Simulation summary

Task: estimate the r2SCAN meta-GGA result for Au2Zn5 (C2/c).
Answer: cell volume per atom 16 Å³ per atom

Q: What does r2SCAN meta-GGA give for Ag3PtCl2F6 (C2/m)?
A: The plasma frequency is 1.62 eV, the root-mean-square Fermi velocity is 1.87 ×10⁵ m/s, the interconnect figure of merit ρλ is 37.7 ×10⁻¹⁶ Ω m², the minimum plasma energy ħω_p is 1.05 eV, the largest principal value of ω_p is 2.03 eV and the ρλ along the most favorable axis is 27.0 ×10⁻¹⁶ Ω m².